Simulation summary

At the r²SCAN+rVV10 level, CO2 adsorbed on bare α-quartz SiO2(0001), closed by siloxane bridges (coverage 0.70 per nm², intact) shows a closest nonbonded contact between adsorbate C and surface O of 2.96 angstrom and a largest change in d(C–O) from the free to the adsorbed molecule of 0.001 angstrom.